Computed values

HSE06 predicts that Pt$_{2}$Ag$_{3}$ in I4/mmm (remark: without LO-TO splitting) has a highest zone-center phonon frequency of 173 cm⁻¹.
PBEsol gives Ti4Ir2Co4NiPtAl4 in I-42m a net magnetic moment of 0.18 μB per atom.